Crystal	Space group	System	Theory	Remark	Result
a-In–Ga–Zn–O with cation ratio In:Ga:Zn = 2:1:3	-	Zn atom (bonded to 4 O; 3.21 Å from the defect) at two interstitial H from a split H2 (charge 0; as one H on metal and a hydroxyl; the metals nearest to either H are Zn at 1.7 Å, Zn at 1.8 Å, Zn at 2.2 Å, In at 2.6 Å and In at 2.8 Å)	LAK on r2SCAN geometries	such values missed their lab check; a learned potential made the glass	zinc-67 quadrupolar coupling C_Q 19.3 MHz
loss of one I atom from adsorbed CH3CH2I to the Rh(111) surface, leaving C2H5* and I*, at a CH2CHCH2 precoverage of 3.0 per nm²	-	1.01 nm² cell	optB88-vdW//rev-vdW-DF2	not checked against measurements	ΔE of reaction with adsorbates at infinite separation -1.36 eV
intermediate in the aqueous cleavage of the Si-C bond of Si(OSiH3)2(OH)-CH3 (a cluster model of a low-k organosilicate) by HF with H3O⁺	-	3 further explicit waters, etchant at 1 mol/L, its parts already together, associative path; at this point: adduct	B3LYP-D4/C-PCM	-	Si(central)–C(leaving) bond length 1.856 Å; d(Si–F) of the new bond 1.714 Å; angle subtended at the central atom by the added group and the leaving group 97 degrees
titanium diboride	P6/mmm	magnesium dopant on a titanium site (Mg_Ti), rich limits set by the pure elements or spontaneous vacancies, ignoring other compounds	r2SCAN	not checked against measurements; may not be converged with the cell's size	defect formation energy of dissolved Mg, Ti-rich chemical potentials, bulk Mg reference 3.10 eV; defect formation energy of dissolved Mg, B-rich chemical potentials, bulk Mg reference -0.26 eV
w-AlN with 25% of the cation sites occupied by Mg and 25% by Hf (dopants filling adjacent c-planes in sequence)	-	stress-free, Al24Mg12Hf12N48 cell, uniform polarization reversal through the layered hexagonal structure	r2SCAN+rVV10	not checked against measurements	switching barrier E_b 51.2 meV per formula unit; total energy change on polarization reversal with the dopant configuration frozen 0.0 meV per formula unit; ½ΔP on switching, c-axis component 118.7 μC/cm²
elementary step SiH3OCH(CH3)2* → SiH2OCH(CH3)2* + H* at the Si/Ti-terminated (0001) surface of Ti5Si3	-	-	harmonic transition-state theory on r2SCAN+rVV10//rev-vdW-DF2	the same calculation in rev-vdW-DF2 missed its lab check on barriers; the saddle has no imaginary mode on a rigid slab; run without spin, with rev-vdW-DF2's change with spin added; the program warned about an electronic state; the barrier may be too low, as DFT didn't follow the whole path; it probably has a faster way to split; the saddle is mainly another motion than the bond's breaking	log10 of the reactive sticking coefficient at 300 °C 0.0
a-InGaZnO4 (cooling rate 270 K/ps)	-	O atom (neighbours In at 2.05 Å (which has 5 O), In at 2.08 Å (6 O), In at 2.12 Å (6 O); 3.73 Å from the defect) at an O vacancy (charge 0; the missing O was bonded to 2 In and 1 Ga; nearest metals Ga at 1.1 Å, In at 2.0 Å, In at 3.0 Å, Zn at 3.2 Å and In at 3.6 Å), 1 eV broadening, energy scale calibrated to ZnO's measured peak	r2SCAN with a full core hole	such values missed their lab check; a learned potential made the glass; includes a lasting rearrangement of the glass	oxygen K-edge photoabsorption onset (defined by σ reaching 0.25 Mb) 531.06 eV; O K-edge absorption centroid position in the 528–548 eV window 538.47 eV; O K-edge XAS peak position (1st of 5 peaks) 532.6 eV; energy of the 2nd of 5 maxima in the oxygen K-edge X-ray absorption spectrum 534.3 eV; position of the 3rd of 5 oxygen K-edge X-ray absorption peaks 538.3 eV; location of the 4th of 5 maxima in the O K-edge absorption cross-section 540.0 eV
amorphous Ga-Zn oxide (Ga:Zn = 2:1)	-	Ga atom (bonded to 4 O; 3.57 Å from the defect) at an O vacancy holding two H (charge +2; as one H on metal and a hydroxyl; the missing O was bonded to 2 Ga and 1 Zn; nearest metals Ga at 1.7 Å, Zn at 2.0 Å, Ga at 2.5 Å, Zn at 2.9 Å and Ga at 3.1 Å)	LAK on r2SCAN geometries	such values missed their lab check; a learned potential made the glass; includes a lasting rearrangement of the glass	NQCC C_Q for Ga-71 9.4 MHz
CH2CNHCH2(ads) → CH2CNHCH(ads) + H(ads) on the Ni(111) surface	-	-	harmonic transition-state theory on optB88-vdW//rev-vdW-DF2	the same calculation in rev-vdW-DF2 missed its lab check on barriers	log10 k_fwd (s⁻¹) at 200 °C 8.2; log10 k_fwd (s⁻¹) at 300 °C 9.1; log10 k_fwd (s⁻¹) at 400 °C 9.8; 300 °C reverse rate constant per site at unit coverages, log10(k/s⁻¹) 7.8
(0001)-oriented wurtzite AlN between short-circuited titanium-terminated TiN(111) electrodes	-	8 cation planes thick, rock-salt TiN strained to fit the film, abrupt single-domain model, with 2/3 N added for each outermost cation at its top interface, polarized toward the top interface	PBEsol on r2SCAN+rVV10 geometries	not checked against measurements; includes any change in the interface's reconstruction	energy change on adding nitrogen to the stoichiometric interface from N2 at 0 K, no correction applied -2.43 eV per N added
distorted form of the adsorbate-free c-TaN(100) surface	-	C atom (bonded to 3 H and Al, and to Ta of the surface) of intact adsorbed AlMe2(OiPr), coverage 0.65 per nm²	r2SCAN on r2SCAN+rVV10 geometries	the thin slab distorts; the surface is metastable, as it has a lower form	C Bader charge (ground state) -0.64 e; final-state Bader charge of C, including the core-hole charge -1.42 e; Bader electrons gained by the adsorbate upon core-hole creation (overestimates the charge transfer) 0.36
zircon-type ZrSiO4	-	rhenium dopant on a zirconium site (Re_Zr)	DD-RSH-CAM	spin-orbit coupling matters here, and is left out; less sure for a partly filled d or f shell; a charge may not be stable; the carriers may be the host's own	(3−/2−) defect level above the top of the valence band 7.24 eV; (3−/2−) defect level below the bottom of the conduction band 0.76 eV
B4 zinc monoxide	-	copper dopant on a zinc site (Cu_Zn), net spin 2 μB at charge +1 and 1 μB at charge 0	DD-r2SCAN	from an extrapolated curve; such barriers missed their lab check, and real ones can be far lower	E_b,n (classical, CC diagram, q = +1 before capture) 1.18 eV; Marcus electron-capture barrier, q = +1 1.34 eV; classical activation energy for hole capture at charge 0, from the CC diagram 0.01 eV; Marcus hole-capture barrier, q = 0 0.02 eV
vanadium(III) nitride (110)	Fm-3m	15.9 Å slab, relaxed in the 1×1 cell, cut between atomic planes 1.45 Å apart, with V and N outermost on both sides, for the N atom 1.51 Å below the outermost atom	r2SCAN	a lower magnetic state may have been missed; in r2SCAN the structure is unstable, or nearly so, even before it's strained; may depend on the slab's thickness; r2SCAN probably overstates the clean faces' magnetism	out-of-plane displacement Δz from the bulk site (positive outward) 0.06 Å; lateral atomic relaxation from the bulk-truncated position 0.03 Å; QTAIM atomic charge -1.66 e; shortest nitrogen-vanadium distance 1.922 Å; atomic magnetic moment 0.02 μB
fluorinated monoclinic HfO2(001) surface with 7.6 bridging F atoms per nm²	-	O atom (bonded to Ru, and to Hf of the surface) of intact adsorbed RuO4, coverage 0.95 per nm²	r2SCAN ΔSCF on r2SCAN+rVV10 geometries	not checked against measurements; one of several forms of this termination; the surface is metastable, as it has a lower form	ΔBE_initial(O 1s) vs. O bonded to Ru in RuO4(g) 0.64 eV
bare rutile TiO2(110)	-	recoil ejection of O from the surface, kick along the outward normal to the O atom, which has 2 O-Ti bonds to the surface and is outermost, 1.15 nm² cell at 0 K, one trajectory after a recoil of 8.89 eV	r2SCAN molecular dynamics	-	net potential-energy increase ΔE_p after 5.4 fs 1.98 eV; net potential-energy increase ΔE_p after 12.06 fs 5.00 eV; net potential-energy increase ΔE_p after 21.29 fs 6.66 eV; net potential-energy increase ΔE_p after 31.62 fs 7.45 eV; net potential-energy increase ΔE_p after 48.28 fs 7.64 eV
stibnite diantimony trisulfide	-	sodium dopant on an antimony site (Na_Sb), on the 4c site with 6 S neighbours at a mean 2.84 Å	HSE06	-	closest sodium–sulfur distance, charge state +2 2.69 Å; off-center displacement of Na (charge state +2) 1.70 Å; closest sodium–sulfur distance, charge state 0 2.80 Å; off-center displacement of Na (charge state 0) 0.69 Å; closest sodium–sulfur distance, charge state -2 2.80 Å; off-center displacement of Na (charge state -2) 0.28 Å
reaction H2O2* → 2 OH* on Ir(111) precovered with 2.5 Me-amd per nm²	-	1.61 nm² cell, Me-amd: N,N'-dimethylacetamidinate	harmonic transition-state theory on RPBE//rev-vdW-DF2	any barrier to entering the layer is left out	base-10 logarithm of the reaction probability per incident gas molecule at 300 °C, if not blocked by the layer -2.6
amorphous In2O3	-	O atom (bonded to 4 In; 3.31 Å from the defect) at an O vacancy with one H 2.1 Å away (charge -1; as H on metal; the missing O was bonded to 3 In; the metals nearest to the vacant site are In at 1.6 Å, In at 1.8 Å, In at 2.1 Å, In at 3.6 Å and In at 3.8 Å)	LAK on r2SCAN geometries	such values missed their lab check; a learned potential made the glass; it may ionize in a larger cell; metals trap two of the electrons, and in HSE06 such forms are almost never as stable as charge +1	NQCC C_Q for ¹⁷O 1.60 MHz
substitutional Cu on the Ru site at the Σ7(321)[-111] symmetric tilt grain boundary in CsCl-type RuAl	-	1.0 solute atoms per nm²	LAK + Landauer transport	the same calculation in r2SCAN missed its lab check on pure metals' clean boundaries; may not be converged	RA_doped − RA_clean -0.18 fΩ m²; specific resistance (resistance × area) 1.00 fΩ m²; average probability of electron reflection 57.8 %; specific Landauer conductance (per unit area) 0.5760 ×10¹⁵ S/m²
amorphous Ga-Zn oxide (Ga:Zn = 5:1)	-	O atom (neighbours Ga at 1.84 Å (which has 4 O), Ga at 1.84 Å (3 O), Zn at 1.89 Å (4 O); 2.61 Å from the defect) at an O vacancy holding one H (charge -1; as H on metal; the missing O was bonded to 3 Ga; nearest metals Ga at 1.8 Å, Ga at 1.8 Å, Ga at 1.9 Å, Zn at 3.6 Å and Ga at 3.6 Å)	r2SCAN	not checked against measurements; a learned potential made the glass; metals trap two of the electrons; without the cell's charged background, about 0.2 eV higher per unit of positive charge; with the core hole its sign may differ	initial-state O 1s core-level binding energy shift relative to the O average in the defect-free film -0.39 eV; initial-state chemical shift of the O 1s XPS binding energy from the same atom's defect-free value -0.69 eV
otherwise clean Si(001)-(2×1) surface	-	band of the symmetric Ge-Si stretch of SiH2 bonded to two Ge (one mode per cell) at the reacting site before the step SiH2* → SiH* + H* (bridging neighbouring atoms of two dimers in one row (Ge and Ge)), 2.4 nm² cell	PBEsol	less sure, as it couples to atoms that were held	band position (harmonic approximation) 309 cm^-1
one fluorine atom introduced into the amorphous Ta50N32O18 structure	-	mean over cells, most stable site half filled in equilibrium with ideal F2 gas	PBEsol on rescaled r2SCAN geometries	not checked against measurements; a site's energy may be too low, if the glass itself settled; a cell of the glass isn't fully settled; a most stable site has a host atom moved to another place, and a lower one may have been missed; a learned potential made the glass	log10 of the gas pressure in bar at 25 °C -133.2; log10 of the gas pressure in bar at 100 °C -104.7; log10 of the gas pressure in bar at 400 °C -54.3
Si on Zr's site in a stack of amorphous ZrO2 between TiN(001) electrodes with 5.2 more O per nm²	-	2.5 Å from the electrode's outer plane at interface 1, at a site bonded to 1 N + 6 O, 8.6×10¹³ per cm²	r2SCAN	one site in one model	Bader electron transfer from the defect to the electrode -0.15; length of the shortest bond formed by the Si atom, with O 1.630 Å; silicon Bader charge 3.31 e